At the harmonic transition-state theory on rev-vdW-DF2 level, the reaction Rh(acac)(cod)* + O* → Rh(cyclo[CCH2CH2CHCHCH2CH2CH])(acac)* + OH* on Rh(211) (acac: acetylacetonate, cod: 1,5-cyclooctadiene) (remark: this method missed its lab check on barriers) shows a 200 °C forward rate constant per site at unit coverages, log10(k/s⁻¹) of 1.2, a 300 °C forward rate constant per site at unit coverages, log10(k/s⁻¹) of 3.4 and a 400 °C forward rate constant per site at unit coverages, log10(k/s⁻¹) of 5.0.
According to harmonic transition-state theory on RPBE//rev-vdW-DF2, the dissociation of adsorbed HCOOH into adsorbed CHOH and O on Ru(10-15) at an EtCp precoverage of 1.8 nm⁻² (1.69 nm² cell) (remark: an adsorbed state may be short-lived) has a log10 of the forward rate constant in s⁻¹ at 200 °C of 2.7, a log10 of the forward rate constant in s⁻¹ at 300 °C of 4.5 and a log10 of the forward rate constant in s⁻¹ at 400 °C of 5.7.
At the harmonic transition-state theory on r2SCAN+rVV10//rev-vdW-DF2 level, the reaction Co(Me-amd)2* → Co(CH3NC(CH3)NCH2)(Me-amd)* + H* on Co/Si-terminated CoSi(100) precovered with 20.5 Co per nm² (1.56 nm² cell, Me-amd: N,N'-dimethylacetamidinate) (remark: the same calculation in rev-vdW-DF2 missed its lab check on clean surfaces' barriers; the energy of spin polarization is rev-vdW-DF2's; the slab's lower magnetic state isn't used; may be too fast, as any rise to the separated fragments isn't counted; may be off by tenths of an eV, from the treatment of spin; may be bound too weakly, as this method favours another spin) shows a log10 of the forward rate constant in s⁻¹ at 200 °C of 6.4, a log10 of the forward rate constant in s⁻¹ at 300 °C of 7.4 and a log10 of the forward rate constant in s⁻¹ at 400 °C of 8.2.
At the harmonic transition-state theory on optB88-vdW//rev-vdW-DF2 level, the reaction CH3C(O)CHC(CH2)O* + O* → CH2C(O)CHC(CH2)O* + OH* on Ir(100) (remark: the same calculation in rev-vdW-DF2 missed its lab check on barriers) shows a 200 °C forward rate constant per site at unit coverages, log10(k/s⁻¹) of 5.1, a 300 °C forward rate constant per site at unit coverages, log10(k/s⁻¹) of 6.5, a 400 °C forward rate constant per site at unit coverages, log10(k/s⁻¹) of 7.6 and a log10 of the reverse rate constant in s⁻¹ at 300 °C, per site at unit coverages of 2.6.